First-principles data

formula & symmetry & system & method & calculated band gap [eV] \\
\hline
zirconium sulfide (ZrS2) & - & sheet, strained -1% along both in-plane axes & PBE0@PBE & 2.6 \\
AlB5N6 & P-62m & uniaxial ε_[1-100] = -4.5%, ε⊥ = 0 & HSE06@PBE & 5.1 \\